DFT results

| compound | space group | system | method | remark | result |
|---|---|---|---|---|---|
| AlN | - | Ca–Si complex (Ca(Al)–Si(Al)), charge +1, spin 1/2, about C1 symmetry, nucleus: Ca with 5 N at 2.17 to 2.88 Å, part of the defect, 2.22 Å from the atom with the most spin | DD-PBE0 on HSE06 geometries | - | C_Q(⁴³Ca) -3.16 MHz; Voronoi atomic spin population ρ 0.048 electrons |
| monoclinic Ga2O3 | - | Al–Ca complex (Al(Ga)–Ca(Ga)), charge +1, spin 1, on the Ga site with 6 O at a mean 2.00 Å and the Ga site with 6 O at a mean 2.00 Å, about C1 symmetry, nucleus: Ca with 6 O at 2.12 to 2.31 Å, part of the defect, 2.31 Å from the atom with the most spin | HSE06 | the sign means little, as η is near 1 | C_Q(⁴³Ca) 4.46 MHz; quadrupolar asymmetry parameter η_Q 0.91 |
| α-Al2O3 | R-3c | Ca on Al's site next to F on O's site, charge -1, spin 1/2, about C1 symmetry, nucleus: Ca with 5 O at 2.08 to 2.36 Å and 1 F at 2.09 Å, part of the defect, 3.23 Å from the atom with the most spin | r2SCAN on HSE06 geometries | this charge is never the stable one | C_Q(⁴³Ca) -5.62 MHz; Voronoi atomic spin population ρ 0.119 electrons |
| cubic Y2O3 | Ia-3 | Ca–F complex (Ca(Y)–F(O)), charge -1, spin 1/2, on the Y site with 6 O at a mean 2.28 Å, about C1 symmetry, nucleus: Ca with 5 O at 2.27 to 2.38 Å and 1 F at 2.30 Å, part of the defect, 4.24 Å from the atom with the most spin | PBEsol on HSE06 geometries | - | C_Q(⁴³Ca) -3.86 MHz; Voronoi atomic spin population ρ 0.002 electrons |